First-principles data

Crystal & Space group & Theory & Result \\
\hline
orthorhombic TiCoAs (titanium cobalt arsenide) & #62 & r2SCAN+rVV10 & density 7.63 g/cm³; energy above competing phases 81 meV/atom; cohesive energy 5.11 eV/atom; states at Fermi level 0.19 per eV per atom \\
hexagonal ScVB$_4$ (scandium vanadium boride) & #191 & DFT (r2SCAN) & net magnetic moment 0.0 μB per atom \\